Computed values

Compound & Space group & Case & Theory & Result \\
\hline
NbSn2Se6 & C2/m & at 1.5 GPa & r²SCAN+D3(BJ) & V/N 24.3 Å3/atom \\
orthorhombic V$_{2}$Cu$_{3}$Ni$_{3}$ & Pmmm & - & PET-OMat-S (machine-learned potential) & shear modulus (VRH average) 43.23 GPa; modulus of elasticity (Hill average) 118.9 GPa; ν$_{H}$ 0.376; longitudinal acoustic velocity (polycrystalline average) 5.184 km s⁻¹; speed of sound (shear waves, polycrystal) 2.315 km s⁻¹; θ$_{D}$ from the mean sound velocity 339.1 K \\